titanium aluminide (space group I4_1/amd) by r²SCAN → absorption cross section per particle volume (C_abs/V) for a small sphere immersed in water, 400 to 700 nm 16 μm²/μm³, absorption cross section per particle volume (C_abs/V) for a small sphere immersed in water, 700 to 1350 nm 4.9 μm²/μm³